Calculated properties

formula & symmetry & system & method & remark & isotropic ²⁹Si hyperfine parameter A$_{iso}$ [MHz] & ²⁹Si anisotropic hyperfine parameter b (with A∥ = a + 2b) [MHz] \\
\hline
4H-carborundum & No. 186 & mercury substitutional on silicon, 4H polytype, charge +1, spin 3/2, on the hexagonal site of Si, about C3v symmetry, nucleus: Si with 4 C at 1.88 to 1.89 Å, 3.36 Å from the atom with the most spin, mean of 3 alike & DD-PBE0 on HSE06 geometries & the isotropic part lacks core polarization & 1.25 & -0.11 \\
diamond cubic elemental silicon & No. 227 & indium-tellurium pair (In$_\text{Si}$–Te$_\text{Si}$), charge 0, spin 1/2, about C3v symmetry, nucleus: Si with 4 Si at 2.36 Å, 4.48 Å from the atom with the most spin, mean of 3 alike & DD-PBE0 on HSE06 geometries & the cell is far too small for this state; the isotropic part lacks core polarization & -21.9 & 0.04 \\